Computed values

hexagonal La₂O₃ (P-3m1), lanthanum vacancy neighboring a hydrogen interstitial defect, charge -2, C1 but nearly Cs symmetry, local vibrational mode: the 2nd highest of 3, a bend or wag of H across its bond to O by DFT-r2SCAN => harmonic wavenumber shift Δν for ¹⁸O-for-¹⁶O substitution at one oxygen atom 0.97 Å from the defect's hydrogen -1.7 1/cm
a 4-atom Rh cluster on bare monoclinic WO3(001), unreacted with the surface by r2SCAN+rVV10 (remark: this method missed its lab check) => heaped or upright minus flat-lying energy difference 0.20 eV
H-covered 4H-SiC(000-1) with one adatom bound to each topmost C, etch step (*Si)2CH2 + H(g) → (*Si)CH3 + *Si• (H• breaking the C-Si back bond, from the C side; once the site has reacted with 1 H2), A_cell = 0.98 nm² by r2SCAN+rVV10 (remark: on the hexagonally stacked one of this polytype's two terraces) => C-H distance at the transition state (a bond that the reaction forms) 1.64 Å, scissile C–Si bond length in the transition structure 2.13 Å, lower bound on the wavenumber of the unstable (imaginary) mode at the TS 869 1/cm
amorphous In-Ga oxide (In:Ga = 1:1), O atom (bonded to 2 In and 1 Ga; 2.61 Å from the defect) at an O vacancy with one H 3.3 Å away (charge -1; as H on metal; the missing O was bonded to 1 In and 2 Ga; the metals nearest to the vacant site are In at 1.5 Å, Ga at 1.7 Å, Ga at 2.7 Å, Ga at 3.5 Å and In at 3.7 Å) by DFT-r2SCAN (remark: not checked against measurements; a learned potential made the glass; metals trap two of the electrons, and in HSE06 such forms are almost never as stable as charge +1; without the cell's charged background, about 0.2 eV higher per unit of positive charge; with the core hole its sign may differ) => O 1s binding energy shift without final-state effects, relative to the O average in the defect-free film 0.32 eV, initial-state chemical shift of the O 1s XPS binding energy from the same atom's defect-free value 0.77 eV
bare RuAl(110) surface, surface Ru atom (bonded to 6 Al and 4 Ru, and to 2 C of the adsorbate; 0.1 Å above the adsorbate-free surface's top heavy atom; one of 2 alike) beside intact adsorbed Pt(MeCp)Me3, adsorbate coverage of 1.00 per nm² by PBEsol ΔSCF on r2SCAN+rVV10 geometries (remark: its lab check passed, but had no case like this; partly dissociated, with a bond stretched by over 18%; its calibration, in a metal, may not carry over; at best metastable, as a reacted form is lower) => Ru 3d5/2 core-level binding energy relative to EF (calibrated against one experimental peak) 278.87 eV
a vacancy of O at the head-to-tail 90° domain wall on (011) in polar orthorhombic (Pca21) HfO2, a twin that exchanges b and c, by the operation (a,c,b), charge 0, defect at (0.25, 0.75, 0.25) of the non-polar parent's cell, O site 3-fold in one domain and 4-fold in the other, one defect per 74 Å² of wall, wall moving with oxygen staying in its cation tetrahedron by PBEsol on r2SCAN+rVV10 geometries (remark: not checked against measurements; the wall slides freely from some places) => overall DW propagation barrier across the defect site (easier direction) 0.300 eV, overall DW propagation barrier across the defect site (harder direction) 0.559 eV
gaseous VO(NH2)3, name: triamidooxovanadium by binary-encounter-Bethe (BEB) theory on G0W0 levels//ωB97X-D3(BJ) (remark: not checked against measurements) => Maxwellian-averaged ionization rate coefficient at an electron temperature of 2 eV 4.1e-16 m³/s, Maxwellian-averaged ionization rate coefficient at an electron temperature of 3 eV 3.1e-15 m³/s, Maxwellian-averaged ionization rate coefficient at an electron temperature of 5 eV 1.9e-14 m³/s, Maxwellian-averaged ionization rate coefficient at an electron temperature of 10 eV 9.7e-14 m³/s
β-Si₃N₄(0001) surface terminated with 6.0 NH₂ and 6.0 NH per nm², band of the rock of NH2 bonded to Si (the lower in wavenumber of 2 such; 2 modes per cell) at the reacting site after the step N-H* + MoF6 → N-MoF5* + HF, 1.5 nm² per periodic cell by DFT-PBEsol (remark: not checked against measurements; other bonds also changed, which the equation doesn't show; the product may have lower forms) => infrared intensity per cell for polarization perpendicular to the surface 2.4 km/mol
elementary step CH₃CH(CH₃)OH* → CH₃CH(CH₃)O* + H* on the Ru(0001) surface precovered by 1.9 chd nm⁻², 1.59 nm² cell, chd: 1,3-cyclohexadiene by harmonic transition-state theory on RPBE//rev-vdW-DF2 (remark: may be too fast, as any rise to the separated fragments isn't counted; the reactant is unbound in this method, so this means little) => log10 kf(200 °C) in s⁻¹ 7.6, log10 kf(300 °C) in s⁻¹ 8.5, log10 kf(400 °C) in s⁻¹ 9.1
parallel bilayer of CdI2-type ZnBr2 on GaSe in AbbA CaB stacking, sites labeled bottom to top, uppercase for anions and lowercase for cations, strained to the same lattice parameter by DFT (LDA) (remark: not checked against measurements) => E − E(AbbA BcA) 3.02 meV per unit cell, interlayer distance between facing atomic planes 3.144 Å, Δφ (electrostatic potential in vacuum, above minus below) 115.4 mV, in-plane rigid-layer mode frequency 13.4 1/cm, rigid-layer LBM frequency 25.9 1/cm
H-free amorphous silicon oxycarbide with 9 at.% C (Si₄₂C₁₀O₆₄ model), reaction Si-C + H2S → Si-SH + H-C of one molecule with one Si-C bond, at a representative 1.89 Å Si–C bond, with the attacked Si coordinated by 2 O and 2 C, and the leaving C by 4 Si at 82°, 112° and 120° to that bond by PBE0-D3(BJ) on r2SCAN+rVV10 geometries (remark: not checked against measurements; the glass is a bond-switching model) => E(pre-reaction complex) − E(empty glass) − E(free molecule) -0.45 eV
zinc-blende BN, nickel-for-boron substitution, charge 0, spin 3/2, about Td symmetry, nucleus: N with 3 B at 1.53 Å and 1 Ni at 1.79 Å, 1.79 Å from the atom with the most spin, mean of 4 alike by PBEsol on HSE06 geometries => ¹⁴N Fermi contact hyperfine constant 3.57 MHz, dipolar hyperfine coupling T of ¹⁴N (A∥ = A_iso + 2T) 3.97 MHz, ¹⁴N quadrupole coupling constant e²qQ/h -0.34 MHz, Voronoi atomic spin population ρ 0.237 electrons
CF₄ adsorbed on GaN(0001) with OH on 3/4 of the top Ga atoms and H₂O on the remaining 1/4, associative (non-dissociative) adsorption at 0.95 nm⁻² by r2SCAN+rVV10 (remark: the slab has an unscreened polarization field; the surface is metastable, as it has a lower form) => shortest nonbonded distance from F of the adsorbed species to H of the substrate surface 2.45 Å, maximum change in C–F bond length upon adsorption -0.002 Å
clean W(110), C atom (bonded to 3 H and Al, and to W of the surface) of intact adsorbed AlMe2(OiPr), adsorbate coverage of 0.88 per nm² by PBEsol ΔSCF on r2SCAN+rVV10 geometries (remark: not checked against measurements; at best metastable, as a reacted form is lower) => core-level C 1s binding-energy shift (relative to C bonded to 3 H and Al in gaseous AlMe2(OiPr), 1.95 Å from its heavy neighbour, after adding the adsorbate-free surface's work function) -1.27 eV
layered hexagonal (held flat) ZnO with Na on 16.7% of the cation sites and In on 16.7% of the cation sites, stress-free, one quasi-random Zn32Na8In8O48 cell by DFT (LDA) (remark: not checked against measurements) => lattice constant a 3.500 Å, unit-cell edge c 4.438 Å
ZrN(110)/FE-Hf₀.₅Zr₀.₅O₂(001) (Pca2_1)/ZrN(110) junction at zero bias (short circuit), ordered alloy, 8 cation layers thick, ZrN (NaCl structure) strained to the film's in-plane lattice, single-domain state, abrupt interfaces, polarization zero at cubic fluorite by TASK on r2SCAN+rVV10 geometries (remark: not checked against measurements; the electrode is strained by up to 6.4%; an electrode reconstructed) => out-of-plane electric field in the film (negative when opposite to the polarization) -1.6 MV/cm
the gas-phase protolysis TaBr5 + HN(CH3)2 → Ta(N(CH3)2)Br4 + HBr by r2SCAN-D4//ωB97X-D3(BJ) (remark: the same calculation in ωB97M-V missed its lab check on transition metals' reaction enthalpies) => heat of reaction ΔH at 298 K 2.8 kJ/mol
bilayer of PtSSe (S-Pt-Se from the bottom) sliding from AbC AcB to AbC BaC stacking, stacking order: bottom → top, anions: uppercase by r2SCAN+rVV10 (remark: not checked against measurements) => unsigned potential step across a free-standing PtSSe layer on this lattice 0.737 V, change in the potential step ΔV = V(vacuum above) − V(vacuum below) -179.7 mV, 2D ferroelectric polarization (half the magnitude of the out-of-plane dipole change per area on switching) 0.795 pC/m, binding energy between the layers in the AbC BaC stacking 20.57 meV/Å^2, sliding energy barrier from AbC BaC stacking 28.68 meV per unit cell, area-normalised sliding barrier from the AbC BaC stacking 2.546 meV/Å^2
aluminum (110) (clean starting surface, added fluorine coverage 13.3 nm⁻²), recoil ejection of F from the surface, primary knock-on atom F in the topmost position, 1 F–Al bond to the slab, directed along the normal toward vacuum, 0.90 nm² cell, 0 K by r2SCAN molecular dynamics (remark: this method missed its lab check on differences between elements' cohesive energies; a weaker kick sends it skimming sideways, and might free it in the end) => recoil ejection threshold 8.98 eV, threshold recoil energy / frozen-atom removal energy 1.28
adsorbed iron cluster of 5 atoms on clean ZrN(100), lowest in energy among the heaped or upright isomers by r2SCAN+rVV10 => shortest Fe-Fe distance in the cluster 2.35 Å, d_min to surface N 1.93 Å, net Bader charge of the cluster -0.35 e, cluster net spin magnetic moment from Hirshfeld analysis 14.8 μB, E_adh (vs. isolated cluster at its as-adsorbed geometry, positive if bound) 9.14 eV
Pt-Al compound Pt₂Al₃ (P-3m1), suspended (01-12)-oriented film, 0.63 nm in thickness,, conduction along [01-1-1] at 300 K, 9 atomic planes thick by RPBE on rescaled r2SCAN geometries (remark: not checked against measurements) => Sharvin conductance per unit width with EF shifted by -0.2 eV 4.09 G₀/nm, Sharvin conductance per unit width with EF shifted by -0.1 eV 3.78 G₀/nm, Sharvin conductance per unit width with EF shifted by +0.1 eV 2.76 G₀/nm, Sharvin conductance per unit width with EF shifted by +0.2 eV 2.40 G₀/nm
amorphous oxide of In and Zn in the atomic ratio 1:2, O atom (bonded to 1 In and 3 Zn; 2.68 Å from the defect) at interstitial H (charge -1; as a hydroxyl; nearest metals Zn at 2.5 Å, Zn at 2.6 Å, Zn at 2.6 Å, In at 2.7 Å and In at 2.7 Å) by LAK on r2SCAN geometries (remark: such values missed their lab check; a learned potential made the glass; it may ionize in a larger cell; metals trap two of the electrons, and in HSE06 such forms are almost never as stable as charge +1; includes a lasting rearrangement of the glass) => NQCC C_Q for ¹⁷O 2.23 MHz
IrCl(CO)3 adsorbed on Al/Ir-terminated IrAl(110) precovered with 5.9 Cl per nm², 1.02 nm² cell by optB88-vdW//rev-vdW-DF2 (remark: the same calculation in rev-vdW-DF2 missed its lab check on clean surfaces; the layer rearranges into a higher form than its reference, and a lower one may exist; an adsorbed state may be short-lived) => binding energy to the surface (negative if bound) -2.17 eV
loss of one H atom from adsorbed CH₂CCH₂ to the Hf/N-terminated HfN(100) surface, leaving CH₂CCH* and H* by rev-vdW-DF2 (remark: this method missed its lab check) => energy barrier for the surface reaction from the adsorbed initial state 1.15 eV, ETS relative to the gas-phase reactant -0.84 eV